HISS run on CrCuInS4 in Imma, #74 finished: largest single-site spin moment (m_max) = 2.930 μB
HSE06 run on NbO4Ti(100) slab in Pmma, #51, 5.8 Å film finished: largest single-site spin moment (m_max) = 0.307 μB
PBEsol run on FeLa2O6Pd(11-20) slab in R-3, #148, 11.3 Å film (remark: not the ground state) finished: largest single-site spin moment (m_max) = 2.943 μB
HISS run on NiO3Pt(11-20) slab in R-3, #148, 5.1 Å film (remark: not the ground state) finished: largest single-site spin moment (m_max) = 1.739 μB
MS1 run on CdCs4F8Fe in Cmmm, #65 finished: largest single-site spin moment (m_max) = 3.701 μB
HSE06 run on corundum-type O3V2(10-11) slab in R-3c, #167, 6.0 Å film finished: largest single-site spin moment (m_max) = 1.711 μB
SCAN+rVV10 run on In2MnS6Zr2 in C2/m, #12 (remark: not the ground state) finished: largest single-site spin moment (m_max) = 4.377 μB
HSE06 run on Mn2GeO4, (010) film, about 14 Å thick (remark: not the ground state) finished: largest single-site spin moment (m_max) = 4.354 μB
HSE06 run on MgLa2RhO6 in P21/c, (010) surface, 11.2 Å film finished: largest single-site spin moment (m_max) = 0.626 μB
HSE06 run on Cs3HO8Se2 in C2/m, #12, substitutional phosphorus on the oxygen site (P_O) (site 2 of 3), 12.5% P (remark: doubtful: two programs disagree under PBEsol) finished: largest single-site spin moment (m_max) = 0.137 μB
LDA run on AsCrTe(100) slab in Pca21, #29, 12.6 Å film finished: largest single-site spin moment (m_max) = 3.513 μB
PBEsol run on Co2Ge3O8 in C2/m, #12 finished: largest single-site spin moment (m_max) = 2.472 μB
HSE06 run on MoI3 in Pmmn, Te substituting for I (site 2 of 4), 1 in 24 (remark: doubtful: the cell may not be fully relaxed) finished: largest single-site spin moment (m_max) = 2.375 μB
r2SCAN run on Ga2Al4AsSb5 in P3m1, neutral Al vacancy (site 2 of 4), 36-atom cell finished: largest single-site spin moment (m_max) = 0.118 μB
optPBE-vdW run on NdS6Y3(001) slab in P21/m, #11, 10.6 Å film finished: largest single-site spin moment (m_max) = 2.881 μB
EV93 run on INaNiO6(11-20) slab in P312, #149, 9.9 Å film finished: largest single-site spin moment (m_max) = 0.832 μB
PBEsol run on O6OsRuSr in P312, #149 (remark: doubtful) finished: largest single-site spin moment (m_max) = 0.753 μB
r2SCAN run on Ag2Cr2S6Si(010) slab in C2/m, #12, 15.4 Å film (remark: not the ground state) finished: largest single-site spin moment (m_max) = 2.866 μB
mBJ run on HfO4Zn2 in Imma, #74, neutral zinc vacancy (V_Zn) (4-fold site), 28-atom cell finished: largest single-site spin moment (m_max) = 0.596 μB
r²SCAN+D3(BJ) run on IOPr in Cmme, #67 finished: largest single-site spin moment (m_max) = 1.913 μB
optPBE-vdW run on alpha-As2Cu2O7 (remark: not the ground state; doubtful: the moment doesn't fit the electron count, so bands are partly filled on this k-mesh) finished: largest single-site spin moment (m_max) = 0.603 μB
optPBE-vdW run on MoTe4V in P-3m1, #164 finished: largest single-site spin moment (m_max) = 1.030 μB
PBEsol run on Ag2CrF8Ga(010) slab in Cmmm, #65, 7.6 Å film finished: largest single-site spin moment (m_max) = 2.489 μB
HSE06 run on RbCuMnS2 in I-4m2 finished: largest single-site spin moment (m_max) = 4.407 μB
MS1 run on Ga3GdO6 in C2/m, #12 finished: largest single-site spin moment (m_max) = 6.819 μB
mTASK run on La4SbN2 in Cmcm, Pr substituting for La (4-fold site), 12.5% Pr finished: largest single-site spin moment (m_max) = 2.276 μB
PBEsol run on Pt3S3Se7V2 in Cm, #8, two-dimensional structure, 1 layer finished: largest single-site spin moment (m_max) = 1.079 μB
r2SCAN run on KLuW2O8 in C2/c, neutral O vacancy (site 2 of 4), 24-atom cell (remark: doubtful) finished: largest single-site spin moment (m_max) = 0.646 μB
optB88-vdW run on NiRhF6 in R-3, O substituting for F, 16.7% O finished: largest single-site spin moment (m_max) = 1.475 μB
r2SCAN run on Ba2BiO6Os in R-3, #148 (remark: not the ground state) finished: largest single-site spin moment (m_max) = 1.629 μB
r²SCAN+rVV10 run on tetragonal CuO2Sr, substitutional nickel on the copper site (Ni_Cu), 1 in 8 finished: largest single-site spin moment (m_max) = 0.491 μB
EV93 run on BiNPr2(100) slab in P4/nmm, #129, 4.6 Å film finished: largest single-site spin moment (m_max) = 1.937 μB